compound & system & functional & remark & result \\
\hline
NaCl-type MgO–BeO superlattice with (110) orientation & sublayers of 2 and 1 cation planes, respectively, stress-free P21/m structure & r2SCAN+rVV10 & not checked against measurements & fraction of O character at the top of the valence band 0.98; fraction of O character at the bottom of the conduction band 0.52; fraction of Mg character at the bottom of the conduction band 0.31; fraction of Be character at the bottom of the conduction band 0.17 \\
a (001) superlattice of anatase TiO2 and GeO2 & 1 and 1 cation planes in turn, stress-free, space group I-4m2 & r2SCAN+rVV10 & not checked against measurements & fraction of O character at the top of the valence band 0.93; fraction of Ti character at the top of the valence band 0.05; fraction of Ti character at the bottom of the conduction band 0.98 \\